Calculated properties

* O-vacancy defect near the interface of an amorphous HfO2 film on amorphous InGaZn4O7, 1.8 Å into the amorphous HfO2 from interface 2, total charge +1, reaction: H in the O vacancy → the vacancy + H on a nearby anion: r2SCAN (remark: one path at one site in one model; the products have a lower arrangement; only H's modes are counted; not checked against measurements) zero-point energy contribution to the forward reaction barrier for hydrogen (¹H) -0.090 eV, ΔZPE of the forward barrier for D -0.064 eV, ZPE correction to the reverse activation energy (H) -0.200 eV, ZPVE correction to the reverse reaction barrier with D -0.141 eV, ΔZPE of reaction for H 0.110 eV, zero-point energy correction to the reaction energy, with deuterium 0.078 eV
* trivalent silicon defect (neighbors: 2 Ge + 1 Si) near the interface of Si-lattice-matched strained Si0.75Ge0.25(001) with a HfO2-on-SiO2 dielectric, 0.6 Å into the Si0.75Ge0.25 from interface 4, the lower (001) face of Si0.75Ge0.25 against SiO2, total charge -1, reaction: Si-H → H in one of that atom's back bonds: r2SCAN (remark: one path at one site in one model; the bonds that change differ from those named; only H's modes are counted; the same calculation in HSE06 missed its lab check) zero-point energy contribution to the forward reaction barrier for hydrogen (¹H) -0.055 eV, ΔZPE of the forward barrier for D -0.039 eV, ZPE correction to the reverse activation energy (H) -0.053 eV, ZPVE correction to the reverse reaction barrier with D -0.038 eV, ΔZPE of reaction for H -0.002 eV, zero-point energy correction to the reaction energy, with deuterium -0.001 eV
* O vacancy close to the GaN(0001)/Al2SiO5 interface, 0.8 Å into the amorphous Al2SiO5 from interface 1, the Ga face, (0001), of GaN against Al2SiO5, total charge +1, reaction: H in the O vacancy → the vacancy + H on a nearby anion: r2SCAN (remark: one path at one site in one model; the products have a lower arrangement; only H's modes are counted; not checked against measurements) zero-point energy contribution to the forward reaction barrier for hydrogen (¹H) -0.075 eV, ΔZPE of the forward barrier for D -0.053 eV, ZPE correction to the reverse activation energy (H) -0.138 eV, ZPVE correction to the reverse reaction barrier with D -0.098 eV, ΔZPE of reaction for H 0.063 eV, zero-point energy correction to the reaction energy, with deuterium 0.045 eV
* regular Si-Si bond near the nitrided SiO2/Si(001) interface, 1.2 Å into the Si from interface 1, total charge 0, reaction: Si-Si + H2S → Si-SH + H-Si: r2SCAN (remark: one path at one site in one model; only H's modes are counted; not checked against measurements) zero-point energy contribution to the forward reaction barrier for hydrogen (¹H) -0.088 eV, ΔZPE of the forward barrier for D -0.062 eV, ZPE correction to the reverse activation energy (H) -0.060 eV, ZPVE correction to the reverse reaction barrier with D -0.043 eV, ΔZPE of reaction for H -0.027 eV, zero-point energy correction to the reaction energy, with deuterium -0.019 eV
* threefold-coordinated C atom (Si_3≡C•) near the interface of SiO2 on polar 4H-SiC faces, 0.8 Å into the 4H-SiC from interface 2, the C face, (000-1), of 4H-SiC against SiO2, total charge 0, reaction: C• + H2O → C-OH + H: r2SCAN (remark: one path at one site in one model; the released atom ends up bonded, not free; an end point may not be fully relaxed; the path dips below its start; only H's modes are counted; not checked against measurements) zero-point energy contribution to the forward reaction barrier for hydrogen (¹H) -0.240 eV, ΔZPE of the forward barrier for D -0.170 eV, ZPE correction to the reverse activation energy (H) -0.185 eV, ZPVE correction to the reverse reaction barrier with D -0.131 eV, ΔZPE of reaction for H -0.055 eV, zero-point energy correction to the reaction energy, with deuterium -0.039 eV
* V_O near the interface of an amorphous Al2O3 layer on bixbyite In2O3(001), 4.7 Å into the bixbyite In2O3 from interface 1, total charge +1, reaction: H in the O vacancy → the vacancy + H on a nearby anion: r2SCAN (remark: one path at one site in one model; only H's modes are counted; not checked against measurements) zero-point energy contribution to the forward reaction barrier for hydrogen (¹H) -0.043 eV, ΔZPE of the forward barrier for D -0.031 eV, ZPE correction to the reverse activation energy (H) -0.191 eV, ZPVE correction to the reverse reaction barrier with D -0.135 eV, ΔZPE of reaction for H 0.147 eV, zero-point energy correction to the reaction energy, with deuterium 0.104 eV
* ordinary oxygen site in the vicinity of the interface of amorphous Al2O3 on amorphous InGaZnO4, 6.4 Å into the amorphous InGaZnO4 from interface 1, total charge +1, reaction: among the atoms of O-H, a step that breaks In-O, Zn-O and O-H and forms Zn-O and O-H: r2SCAN (remark: one path at one site in one model; a more direct path may be much lower; only H's modes are counted, with one too many at the saddle; not checked against measurements) zero-point energy contribution to the forward reaction barrier for hydrogen (¹H) -0.057 eV, ΔZPE of the forward barrier for D -0.040 eV, ZPE correction to the reverse activation energy (H) -0.055 eV, ZPVE correction to the reverse reaction barrier with D -0.039 eV, ΔZPE of reaction for H -0.002 eV, zero-point energy correction to the reaction energy, with deuterium -0.002 eV
* O-vacancy defect near the interface of an amorphous HfO2 film on amorphous In3GaZn2O8, 1.2 Å into the amorphous In3GaZn2O8 from interface 1, total charge 0, reaction: the O vacancy + H2 → 2 H on its cations: r2SCAN (remark: one path at one site in one model; only H's modes are counted; not checked against measurements) zero-point energy contribution to the forward reaction barrier for hydrogen (¹H) -0.040 eV, ΔZPE of the forward barrier for D -0.028 eV, ZPE correction to the reverse activation energy (H) 0.004 eV, ZPVE correction to the reverse reaction barrier with D 0.003 eV, ΔZPE of reaction for H -0.044 eV, zero-point energy correction to the reaction energy, with deuterium -0.031 eV
* threefold-coordinated Ga atom with one dangling bond and three N neighbours, near the interface between SiO2 and the polar faces of GaN, 0.7 Å into the GaN from interface 1, the Ga face, (0001), of GaN against SiO2, total charge 0, reaction: Ga-H + H2O → Ga-OH + H2: r2SCAN (remark: one path at one site in one model; an end point may not be fully relaxed; more than one step, with one saddle converged; the path dips below its end; only H's modes are counted, with one too many at the saddle; not checked against measurements) zero-point energy contribution to the forward reaction barrier for hydrogen (¹H) -0.018 eV, ΔZPE of the forward barrier for D -0.013 eV, ZPE correction to the reverse activation energy (H) 0.064 eV, ZPVE correction to the reverse reaction barrier with D 0.046 eV, ΔZPE of reaction for H -0.082 eV, zero-point energy correction to the reaction energy, with deuterium -0.058 eV
* oxygen vacancy (V_O) in the vicinity of the HfO2/Si(001) interface, 0.3 Å into the amorphous HfO2 from interface 1, the upper (001) face of Si against HfO2, total charge +1, reaction: H in the O vacancy → the vacancy + H on a nearby anion: r2SCAN (remark: one path at one site in one model; only H's modes are counted; not checked against measurements) zero-point energy contribution to the forward reaction barrier for hydrogen (¹H) -0.084 eV, ΔZPE of the forward barrier for D -0.060 eV, ZPE correction to the reverse activation energy (H) -0.180 eV, ZPVE correction to the reverse reaction barrier with D -0.127 eV, ΔZPE of reaction for H 0.095 eV, zero-point energy correction to the reaction energy, with deuterium 0.067 eV
* regular Al-O bond near the interface of Al2O3 on cation-terminated In0.5Ga0.5As(001), 1.3 Å into the amorphous Al2O3 from interface 1, the upper cation-terminated (001) face of In0.5Ga0.5As against Al2O3, total charge 0, reaction: among the atoms of Al-O + H2, a step that breaks Ga-O, O-Al, O-Al and H-H and forms Ga-H, In-O and O-H: r2SCAN (remark: one path at one site in one model; a more direct path may be much lower; the start differs between HSE06 and r2SCAN; only H's modes are counted, with one too many at the saddle; not checked against measurements) zero-point energy contribution to the forward reaction barrier for hydrogen (¹H) 0.105 eV, ΔZPE of the forward barrier for D 0.074 eV, ZPE correction to the reverse activation energy (H) -0.014 eV, ZPVE correction to the reverse reaction barrier with D -0.010 eV, ΔZPE of reaction for H 0.119 eV, zero-point energy correction to the reaction energy, with deuterium 0.084 eV
* an O vacancy near the interface of amorphous SiO2 on amorphous InGaZnO4, 5.9 Å into the amorphous SiO2 from interface 2, total charge 0, reaction: Si-Si + a free H atom → Si• + H-Si, or a bridge of H: r2SCAN (remark: one path at one site in one model; the start is hardly a minimum; only H's modes are counted; not checked against measurements) zero-point energy contribution to the forward reaction barrier for hydrogen (¹H) 0.007 eV, ΔZPE of the forward barrier for D 0.005 eV, ZPE correction to the reverse activation energy (H) -0.207 eV, ZPVE correction to the reverse reaction barrier with D -0.147 eV, ΔZPE of reaction for H 0.214 eV, zero-point energy correction to the reaction energy, with deuterium 0.152 eV
* silicon dangling bond backed by two Si and one O near the interface of SiO2 on Si0.75Ge0.25(001) biaxially strained to Si, 0.7 Å into the Si0.75Ge0.25 from interface 2, total charge +1, reaction: Si-H + H in a bond of the channel → bare Si + H2: r2SCAN (remark: one path at one site in one model; the H2 is bound to the site; only H's modes are counted; the same calculation in HSE06 missed its lab check) zero-point energy contribution to the forward reaction barrier for hydrogen (¹H) -0.139 eV, ΔZPE of the forward barrier for D -0.099 eV, ZPE correction to the reverse activation energy (H) -0.132 eV, ZPVE correction to the reverse reaction barrier with D -0.093 eV, ΔZPE of reaction for H -0.008 eV, zero-point energy correction to the reaction energy, with deuterium -0.006 eV
* an N dangling bond (backed by two Si) near the interface of Si3N4 on the polar faces of GaN, 1.8 Å into the amorphous Si3N4 from interface 2, the N face, (000-1), of GaN against Si3N4, total charge +1, reaction: among the atoms of N-H + H on an anion, a step that breaks N-H, N-Si and N-H and forms N-H, N-Si and N-H: r2SCAN (remark: one path at one site in one model; a more direct path may be much lower; more than one step, with one saddle converged; only H's modes are counted; not checked against measurements) zero-point energy contribution to the forward reaction barrier for hydrogen (¹H) -0.154 eV, ΔZPE of the forward barrier for D -0.109 eV, ZPE correction to the reverse activation energy (H) -0.145 eV, ZPVE correction to the reverse reaction barrier with D -0.102 eV, ΔZPE of reaction for H -0.009 eV, zero-point energy correction to the reaction energy, with deuterium -0.006 eV
* threefold-coordinated Si atom bonded to two Si and one O, close to the interface of HfO2/SiO2 on Si(001), 0.6 Å into the Si from interface 1, the upper (001) face of Si against SiO2, total charge +1, reaction: Si-H + H on an anion → bare Si + H2: r2SCAN (remark: one path at one site in one model; only H's modes are counted; the same calculation in HSE06 missed its lab check) zero-point energy contribution to the forward reaction barrier for hydrogen (¹H) -0.108 eV, ΔZPE of the forward barrier for D -0.077 eV, ZPE correction to the reverse activation energy (H) 0.056 eV, ZPVE correction to the reverse reaction barrier with D 0.039 eV, ΔZPE of reaction for H -0.164 eV, zero-point energy correction to the reaction energy, with deuterium -0.116 eV
* threefold-coordinated Ga atom with one dangling bond and three N neighbours, near the interface between Si3N4 and the polar faces of Al0.25Ga0.75N, 0.6 Å into the Al0.25Ga0.75N from interface 1, the metal face, (0001), of Al0.25Ga0.75N against Si3N4, total charge 0, reaction: Ga-H + HF → Ga-F + H2: r2SCAN (remark: one path at one site in one model; the bonds that change differ from those named; the start was held apart, and is no minimum; a doubtful saddle; no saddle lies above both ends; only H's modes are counted; not checked against measurements) zero-point energy contribution to the forward reaction barrier for hydrogen (¹H) 0.000 eV, ΔZPE of the forward barrier for D 0.000 eV, ZPE correction to the reverse activation energy (H) 0.013 eV, ZPVE correction to the reverse reaction barrier with D 0.009 eV, ΔZPE of reaction for H -0.013 eV, zero-point energy correction to the reaction energy, with deuterium -0.009 eV